Computed values

| Crystal | Symmetry | Case | Theory | Remark | Result |
|---|---|---|---|---|---|
| In₃Ga₂As₅ | Imm2, no. 44 | - | PBE0 | - | computed electronic band gap 1.20 eV |
| W₂MoSi₆ | C222, no. 21 | tantalum-for-molybdenum substitution (Ta(Mo)), 1/4 substitution | revTPSS | doubtful: it includes the strain energy of another functional's geometry | energy of substitution 0.07 eV |
| CdInAlS₄ | R3m, no. 160 | 2D sheet, 2 layers thick | LDA | doubtful | CBM depth below vacuum 4.75 eV |
| PtS₂ | P-3m1, no. 164 | 2D sheet, 3 layers thick | PBE+D3(BJ) | - | ionisation energy 5.40 eV |
| CuAu-ordered InGaSb2 | P-4m2 | - | PBEsol | - | lattice parameter a 4.458 Å; cell length c 6.347 Å |
| α′-Ag3In | Pm-3m | (111) surface, 7.3 Å film | r²SCAN+D4 | - | work function Φ 4.42 eV |
| Si₂CO₆ | C2, no. 5 | neutral silicon-on-carbon antisite (Si(C)), simulation box of 36 atoms | RPBE | - | computed width of the largest electronic gap close to E_F 6.219 eV; computed energy of the lowest unoccupied state relative to the highest occupied state 6.219 eV |
| BiSbTe₃ | R3m, no. 160 | 2D sheet, 3 layers thick | PBE+D3(BJ) | - | mean NN distance 3.059 Å; vertical distance between the top and bottom atoms 27.66 Å; mean interlayer distance 10.10 Å |